strontium lanthanum gallium oxide (SrLaGa3O7) (Cmm2) by r²SCAN => ratio of bulk modulus to shear modulus 2.30, speed of sound (longitudinal) 5.69 km s⁻¹, vt 2.99 km s⁻¹, average acoustic velocity 3.34 km s⁻¹, Debye temp. 409 K, amorphous limit of the lattice thermal conductivity 1.1 W m-1 K-1
C10H21Br2N3 (P21) by r²SCAN+rVV10 => ratio of bulk modulus to shear modulus 2.61, speed of sound (longitudinal) 3.23 km s⁻¹, vt 1.63 km s⁻¹, average acoustic velocity 1.82 km s⁻¹, Debye temp. 255 K, amorphous limit of the lattice thermal conductivity 0.80 W m-1 K-1
barium carbide (BaC8) (P6/mmm) by r²SCAN (remark: metallic, and in good metals electrons carry most of the heat) => ratio of bulk modulus to shear modulus 1.61, speed of sound (longitudinal) 8.66 km s⁻¹, vt 5.05 km s⁻¹, average acoustic velocity 5.60 km s⁻¹, Debye temp. 718 K, amorphous limit of the lattice thermal conductivity 1.9 W m-1 K-1
Mg-Zr-Cu-Zn compound MgZrCuZn (F-43m) by r²SCAN (remark: metallic, and in good metals electrons carry most of the heat) => ratio of bulk modulus to shear modulus 1.86, speed of sound (longitudinal) 5.31 km s⁻¹, vt 2.97 km s⁻¹, average acoustic velocity 3.31 km s⁻¹, Debye temp. 386 K, amorphous limit of the lattice thermal conductivity 0.96 W m-1 K-1
VPd4Au3 (I4/mmm) by r²SCAN (remark: metallic, and in good metals electrons carry most of the heat) => ratio of bulk modulus to shear modulus 3.32, speed of sound (longitudinal) 4.09 km s⁻¹, vt 1.90 km s⁻¹, average acoustic velocity 2.14 km s⁻¹, Debye temp. 254 K, amorphous limit of the lattice thermal conductivity 0.70 W m-1 K-1
Ca-Zn-Al compound Ca2Zn3Al5 (Ibam) by r²SCAN (remark: metallic, and in good metals electrons carry most of the heat) => ratio of bulk modulus to shear modulus 1.52, speed of sound (longitudinal) 5.94 km s⁻¹, vt 3.52 km s⁻¹, average acoustic velocity 3.90 km s⁻¹, Debye temp. 431 K, amorphous limit of the lattice thermal conductivity 1.0 W m-1 K-1
C16H10O10Zn2 (P-1) by r²SCAN+rVV10 => ratio of bulk modulus to shear modulus 2.09, speed of sound (longitudinal) 4.42 km s⁻¹, vt 2.39 km s⁻¹, average acoustic velocity 2.67 km s⁻¹, Debye temp. 374 K, amorphous limit of the lattice thermal conductivity 1.1 W m-1 K-1
tantalum oxide (Ta3O2) (Aem2) by r²SCAN (remark: metallic, and in good metals electrons carry most of the heat) => ratio of bulk modulus to shear modulus 2.08, speed of sound (longitudinal) 4.99 km s⁻¹, vt 2.70 km s⁻¹, average acoustic velocity 3.01 km s⁻¹, Debye temp. 370 K, amorphous limit of the lattice thermal conductivity 0.98 W m-1 K-1